First-principles data

Within DFT-r2SCAN, YRh4ZnIn2 (space group P4/mmm, #123) is found to have a dNN(Rh–In) of 2.71 angstrom, a dNN(Rh–Zn) of 2.71 angstrom and a dNN(Y–Rh) of 2.84 angstrom.

AgRhTe4 (space group P2/m, #10) was studied in DFT-HSE06, where its theoretical band-gap energy equals 0.00 eV.

sodium gallium amide (space group P21/c, #14) was studied in r²SCAN+rVV10, where its bulk elastic modulus equals 12 GPa.

Within DFT-r2SCAN, Sr2ZnSn3 (space group P63/mmc, #194) is found to have a modulus of the zinc nuclear quadrupole coupling e²Qq/h of 27.8 MHz and a highest nuclear quadrupole resonance frequency of zinc of 8.34 MHz.